Calculated properties

crystal & system & method & remark & result \\
\hline
reaction Ru(PhEt)(chd)* → Ru(cyclo[CH2CHCHCHCHCH])(PhEt)* + H* on Ru(0001) precovered with 0.6 PhEt per nm² & 1.59 nm² cell, PhEt: ethylbenzene, chd: 1,3-cyclohexadiene & harmonic transition-state theory on optB88-vdW//rev-vdW-DF2 & the same calculation in rev-vdW-DF2 missed its lab check on clean surfaces' barriers; may be too fast, as any rise to the separated fragments isn't counted & log10 of the forward rate constant in s⁻¹ (200 °C) 4.6; log10 of the forward rate constant in s⁻¹ (300 °C) 6.0; log10 of the forward rate constant in s⁻¹ (400 °C) 7.1 \\
dissociation of adsorbed Mo((CH3)3CN)(N(CH3)2) into Mo(N(CH3)2)* and (CH3)3CN* on Mo(111) & - & harmonic transition-state theory on rev-vdW-DF2 & this method missed its lab check on barriers & log10 of the forward rate constant in s⁻¹ (200 °C) -0.4; log10 of the forward rate constant in s⁻¹ (300 °C) 1.9; log10 of the forward rate constant in s⁻¹ (400 °C) 3.5; log10 of the backward rate constant in s⁻¹ (300 °C, per site at unit coverages) 5.3 \\